Computed values

Crystal & Symmetry & Theory & Zr spin magnetic moment ms [μ_B] \\
\hline
C15 ZrZn₂ & Fd3̄m, cubic & r²SCAN+D4 & 0.70 \\